Compound  System  Functional  Al-O distance (bond that the reaction forms) [Å]  Al-O Mayer bond order (bond that the reaction forms)
transition state of the gas-phase ligand exchange Ir(acac)(cod) + AlCl3 → Ir(cod)Cl + Al(acac)Cl2  singlet path, step 1 of 2; acac: acetylacetonate, cod: 1,5-cyclooctadiene  ωB97X-D3(BJ)  2.20  0.37